Simulation summary

crystal, space group, case, functional, remark, result
"the aqueous conversion of [Au(C2H5NO2)(OH)(H2O)2]²⁺ (square planar, singlet, ligand bound by 1 amine N, protonated at carboxyl O) to [Au(C2H5NO2)(OH)(H2O)]²⁺ (square planar, singlet, ligand bound by 1 amine N and 1 carboxyl O, protonated at carboxyl O)", -, "balanced by liquid water; ligand, in any protonation state: glycinate", PBE0-D3(BJ)/SMD//B3LYP-D4 with no outer waters, not checked against measurements, standard Gibbs free energy change at 25 °C -0.4 kJ mol⁻¹
Sb adatom on free-standing 1H-MoS2 monolayer with a θ = 21.8° 5-7 tilt GB featuring S-S bonds, -, -, r2SCAN+rVV10, not checked against measurements, activation energy for penetration of the sheet from the site where it lands 1.43 eV
amorphous oxide with a metal composition of In:Ga:Zn = 4:2:3, -, "Ga atom (neighbours O at 1.81, 1.87 and 1.91 Å; nearest metal Zn at 2.95 Å; 1.91 Å from the defect) with the most spin in its sphere at an O vacancy (charge +1; the missing O was bonded to 1 In, 1 Ga and 1 Zn; nearest metals Ga at 1.9 Å, Zn at 2.4 Å, In at 2.5 Å, Zn at 2.9 Å and In at 3.5 Å)", LAK on r2SCAN geometries, not checked against measurements; a learned potential made the glass; it may ionize in a larger cell; the isotropic part lacks core polarization; this form is never the stable one in HSE06, isotropic hyperfine parameter for ⁶⁹Ga 2614 MHz; smallest-magnitude ⁶⁹Ga A-tensor principal value 2540 MHz; intermediate-magnitude ⁶⁹Ga A-tensor principal component 2542 MHz; principal ⁶⁹Ga hyperfine coupling constant of largest magnitude 2759 MHz
"layered hexagonal Ga0.75Sc0.25N doped with 4.17 cat% Lu, held flat", -, "stress-free, one quasi-random Ga34Sc12Lu2N48 cell", r²SCAN, not checked against measurements, lattice parameter a 3.443 angstrom; lattice constant c 4.600 angstrom
the reaction RhH(PF3)4(g) → Rh(s) + 4 PF3(g) + 1/2 H2(g), -, -, rev-vdW-DF2, "this method missed its lab check, putting depositions too far uphill", E_elec(products) − E_elec(reactants) 1.89 eV; reaction free energy at 200 °C with each gas at 1 bar -0.93 eV; reaction free energy at 300 °C with each gas at 1 bar -1.46 eV; reaction free energy at 400 °C with each gas at 1 bar -1.98 eV
"slab model of the tetragonal ZrO2 (101) surface (P42/nmc, free-standing, 3 cation layers)", -, "indexed on a 3.6 × 3.6 × 5.2 Å cell, bare", r2SCAN+rVV10, the same calculation in HSE06 missed its lab check; the k-mesh can miss a band edge, ionisation energy from the bulk band edge (mean of both faces) 7.60 eV
AbC AcB-stacked antiparallel bilayer ZrSe2, -, "under a vertical pressure of 1 GPa, sites lettered from the bottom, anions in capitals", rev-vdW-DF2 with spin-orbit coupling, not checked against measurements, mean on-site electrostatic potential of the top layer with respect to that of the bottom layer 82.1 mV
the gas-phase dissociation SnMe3(acac)⁻ → SnMe2(acac)⁻ (rearranged) + CH3, -, acac: acetylacetonato, ωB97M-V//ωB97X-D3(BJ), not checked against measurements, E_diss at 0 K 0.83 eV
[Zn(CHO2)(H2O)5]+ in aqueous media, -, "octahedral, singlet, ligand bound by 1 carboxyl O; ligand, in any protonation state: formate", B3LYP-D4/C-PCM with no outer waters, -, maximum harmonic frequency ω_max 3828 cm^-1
freestanding (101)-oriented rutile TiO2 (P42/mnm) film 6 cation layers thick, -, "in-plane lattice relaxed, with areas as cut, bare", r2SCAN+rVV10, not checked against measurements, lower principal in-plane strain from the bulk's lattice (positive if tensile) -0.17 %; higher principal in-plane strain from the bulk's lattice (positive if tensile) -0.02 %; energy gained by relaxing the in-plane lattice 0.0 meV per cation
Si2N2O, Cmc21, "interstitial H, charge 0, spin 1/2, about Cs symmetry, nucleus: N with 3 Si at 1.72 to 1.73 Å, 2.92 Å from the atom with the most spin, mean of 2 alike", r2SCAN on HSE06 geometries, this charge is never the stable one, CQ(¹⁴N) -2.15 MHz; net unpaired spin inside the atomic Voronoi polyhedron 0.006 electrons
water-solvated Si(OSiH3)3-CH3, -, before any attack on the bond shown by the dash, B3LYP-D4/C-PCM, -, Si–C distance to the leaving group 1.834 angstrom
amorphous InZnO_x (In/Zn = 1/1), -, "O atom (bonded to 1 In and 3 Zn; 3.49 Å from the defect) at interstitial H (charge +1; as a hydroxyl; nearest metals Zn at 2.5 Å, In at 2.6 Å, In at 2.6 Å, Zn at 2.6 Å and Zn at 2.9 Å)", r²SCAN, such values missed their lab check; a learned potential made the glass; includes a lasting rearrangement of the glass, oxygen-17 quadrupolar coupling C_Q 3.39 MHz; asymmetry parameter η of the electric field gradient tensor 0.56
the reaction CHC* → C2* + H* on Ru(0001) precovered with 3.9 O per nm², -, 1.02 nm² cell, optB88-vdW//rev-vdW-DF2, "the same calculation in rev-vdW-DF2 missed its lab check on clean surfaces' barriers; the layer rearranges into a higher form than its reference, and a lower one may exist", "activation barrier relative to the adsorbed reactant 1.47 eV; reverse activation barrier from the separately adsorbed products 0.67 eV; TS energy shift, covered minus clean surface, gas-referenced 0.78 eV"
an isolated pair of neutral Cl and Ca atoms, -, "lowest electronic state found, spin-unrestricted", scalar-relativistic r2SCAN, -, ⟨S²⟩ at 1 Å 3.75; ⟨S²⟩ at 1.1 Å 0.76; ⟨S²⟩ at 1.2 Å 0.76; ⟨S²⟩ at 1.3 Å 0.77; ⟨S²⟩ at 1.4 Å 0.75; ⟨S²⟩ at 1.5 Å 0.75
amorphous Ta2O5 with 4.7 OH per nm², -, "inhibitor layer of aniline (bound by aniline + OH* → C6H6N* + H2O), 1.27 nm² cell", HSE06-D3(BJ)//r2SCAN+rVV10, r2SCAN+rVV10 missed its lab check on layers' densities and losses; one patch of a glass that a learned potential made; the slab has a lower form, "differential adsorption reaction energy per molecule, 0 → 0.8 molecules/nm² (negative = exothermic) -0.17 eV; differential adsorption reaction energy per molecule, 0.8 → 1.6 molecules/nm² (negative = exothermic) -0.09 eV; differential adsorption reaction energy per molecule, 1.6 → 2.4 molecules/nm² (negative = exothermic) -0.08 eV; differential adsorption reaction energy per molecule, 2.4 → 3.1 molecules/nm² (negative = exothermic) -0.07 eV"
amorphous form of MgSiO3, -, -, r2SCAN+rVV10, a learned potential made the glass, density (ρ) 2.81 g/cm^3
amorphous oxide with a metal composition of In:Ga:Zn = 1:1:4, -, "O atom (bonded to 1 In and 3 Zn; 3.64 Å from the defect) at interstitial H (charge +1; as a hydroxyl; nearest metals Zn at 2.3 Å, Ga at 2.4 Å, Ga at 2.7 Å, Zn at 2.8 Å and Zn at 3.2 Å)", r²SCAN, such values missed their lab check; a learned potential made the glass; includes a lasting rearrangement of the glass, oxygen-17 quadrupolar coupling C_Q 2.20 MHz; asymmetry parameter η of the electric field gradient tensor 0.23
gas-phase dissociative electron attachment e⁻ + GeCl3(dmae) → GeCl2(dmae) + Cl⁻, -, dmae: 2-dimethylaminoethoxo, ωB97M-V//ωB97X-D3(BJ), not checked against measurements, 0 K thermochemical threshold energy -0.01 eV
the gas-phase dissociative ionization e⁻ + NbF2Cl3 → NbF2Cl2 + Cl⁺ + 2 e⁻, -, -, ωB97M-V//ωB97X-D3(BJ), not checked against measurements, 0 K thermochemical threshold energy 16.09 eV
wurtzite Al0.67Sc0.33N with In on 2.08% of the cation sites, -, "stress-free, one quasi-random Al31Sc16InN48 cell", r2SCAN+rVV10, not checked against measurements, lattice parameter a 3.269 angstrom; lattice constant c 5.014 angstrom
Al2O3 with an amorphous structure, -, "reaction Al-O + CH3OH → Al-OCH3 + H-O of one molecule with one Al-O bond, at one 1.81 Å bond picked as typical, with the attacked Al bonded to 4 O, and the leaving O to 4 Al at angles of 105°, 106° and 109° to the bond", rev-vdW-DF2 on r2SCAN+rVV10 geometries, not checked against measurements; a learned potential made the glass; other bonds change too; the search is unsure in glasses with a metal; includes a lasting rearrangement of the glass, energy of the molecular precursor state relative to the gas-phase molecule plus the empty glass 3.68 eV
amorphous GaZnO_x (Ga/Zn = 1/2), -, "Ga atom (neighbours O at 1.79, 1.83 and 1.84 Å; nearest metal Ga at 2.88 Å; 1.75 Å from the defect) at an O vacancy (charge +1; the missing O was bonded to 2 Ga and 1 Zn; nearest metals Ga at 1.7 Å, Ga at 1.7 Å, Zn at 2.2 Å, Zn at 2.7 Å and Zn at 3.6 Å)", LAK on r2SCAN geometries, a learned potential made the glass; this form is never the stable one in HSE06, atomic s spin population ρs in the PAW sphere 0.019 electrons; p contribution to the atom's net spin in its projector augmented-wave (PAW) sphere 0.056 electrons; d-orbital spin population in the atom's PAW sphere 0.016 electrons
tantalum disilicide, P6222, tantalum vacancy (VTa), PBEsol + transition-state theory with r2SCAN vibrations, the same calculation in r2SCAN missed its lab check on diffusion in compounds; a lower path may exist, "log₁₀(Dd / cm² s⁻¹) of the defect itself at 300 °C, perpendicular to the c axis -44.8"